Formula & Case & Method & Remark & Thermodynamic charge-state transition energy (+1/-1) measured from the valence band top of 4H-SiC [eV] \\
\hline
interstitial H near the interface of nitrided SiO2 on 4H-SiC(11-20) & 6.8 Å into the 4H-SiC from interface 2, bonded to 1 C at charge +1, bonded to 4 Si at charge -1 & TASK & one site in one model; the same calculation in HSE06 missed its lab check & 1.48 \\